Calculated properties

Task: estimate the PET-MAD-S 1.6 (machine-learned potential) result for MgAu2ZnGa [P3m1, No. 156].
Answer: Hill shear modulus 20.26 GPa, polycrystalline Young's modulus (Hill) 56.24 GPa, elastic stiffness coefficient c11 119.1 GPa, elastic stiffness coefficient c12 54.52 GPa, elastic stiffness coefficient c13 59.39 GPa and elastic stiffness coefficient c33 183.3 GPa

Task: estimate the SevenNet-l3i5 (machine-learned potential) result for HfTaV2C4 [Cmmm, No. 65].
Answer: bulk modulus K 277 GPa